DFT results

rigid-ion Morse (force field) gives ilmenite cobalt metatitanate (0001) (9.3 Å thick film) a surface energy per unit area of 0.98 J/m^2. PET-OMat-S (machine-learned potential) gives Sn3GeC4 (Pm) a formation energy from the elements of 0.73 eV/atom. HSE06 gives tetragonal ScYN₂ (110) (P4/mmm, tetragonal) (11.8 Å thick film) a theoretical smallest valence-to-conduction band gap at the same k-point of 1.071 eV. PBEsol predicts that orthorhombic Pb₂SnSe₂Te (100) (Immm, orthorhombic) (6.5 Å thick film) (remark: doubtful) has a WF of 4.19 eV. PBEsol predicts that monoclinic FeRbS₂ (C2/c, monoclinic) has a total magnetic moment per atom of 0.25 Bohr magnetons per atom. rSCAN predicts that orthorhombic Co₃Ti₂GeSi₃ (Amm2, orthorhombic) has a theoretical bandgap of 0.00 eV. r2SCAN predicts that trigonal Al₃GaIn₂N₆ (P31m, trigonal) has a bulk modulus B0 of 181 GPa. SevenNet-0 (machine-learned potential) predicts that trigonal GaIn₂Sb₃ (P3m1, trigonal) has a polycrystalline shear modulus in the Voigt-Reuss-Hill approximation of 12.70 GPa, a modulus of elasticity (Hill average) of 34.16 GPa, a second-order elastic constant C11 of 53.87 GPa, a second-order elastic constant C12 of 28.41 GPa, a second-order elastic constant C13 of 27.06 GPa and a second-order elastic constant C33 of 58.14 GPa.